DFT results

r2SCAN ΔSCF predicts that B on Si's site next to Be on Si's site in 4H-SiC (P63mc) (4H polytype, charge -1, on the Si site with 4 C at 1.89 to 1.90 Å, atom: Be with 3 C at 1.80 Å, part of the defect) (remark: such values missed their lab check, which had only other elements; functionals differ on Be's initial-state shifts) has an initial-state part of the Be 1s shift (relative to Be on Si's site at charge -2) of 0.81 eV and a final-state (screening) part of the Be 1s shift (relative to Be on Si's site at charge -2) of 0.22 eV.